First-principles data

r2SCAN+rVV10 run on β-Si3N4(0001) with 6.0 NH2 and 6.0 NH per nm², etch step (*N)2(*NH)SiH + HF(g) → (*N)2SiHF···*NH2 (HF adding across the Si-N back bond (to *NH)), 1.50 nm² cell (remark: charges from the smooth valence density) finished: partial charge (Bader) on the reacting silicon at the transition state = 2.97 e, partial charge (Bader) on the reacting nitrogen at the transition state = -1.81 e, partial charge (Bader) on the reacting fluorine at the transition state = -0.84 e, partial charge (Bader) on the reacting hydrogen at the transition state = 0.56 e
r2SCAN+rVV10 run on amorphous SiO2 with a surface OH concentration of 4.1 × 10¹⁴ cm⁻², etch step (*O)SiF3 + HBr(g) → *OH + SiBrF3(g) (HBr breaking the last Si-O back bond; once the site has reacted with 2 HF), initial coordination shell of the reacting Si: 3 F at 1.56, 1.57 and 1.57 Å plus 1 O at 1.60 Å, scissile bond 1.60 Å, supercell area 1.45 nm² (remark: one patch of a glass that a learned potential made; one site of one small amorphous model; the surface is metastable, as it has a lower form; charges from the smooth valence density) finished: partial charge (Bader) on the reacting silicon at the transition state = 3.23 e, partial charge (Bader) on the reacting oxygen at the transition state = -1.56 e, partial charge (Bader) on the reacting bromine at the transition state = -0.62 e, partial charge (Bader) on the reacting hydrogen at the transition state = 0.64 e